compound & system & functional & remark & nuclear quadrupole coupling constant C_Q of ¹⁷O [MHz] & quadrupolar asymmetry parameter η_Q \\
\hline
InGaZnO4 (amorphous, low density, 5.24 g/cm³) & O atom (neighbours Ga at 1.89 Å (which has 4 O), In at 2.05 Å (5 O), In at 2.09 Å (6 O); 3.39 Å from the defect) at interstitial H (charge -1; as H on metal; nearest metals Ga at 1.6 Å, Zn at 2.4 Å, Zn at 2.4 Å, Zn at 2.8 Å and In at 3.0 Å) & LAK on r2SCAN geometries & such values missed their lab check; a learned potential made the glass; usually not the lowest form at this charge & 5.13 & 0.39 \\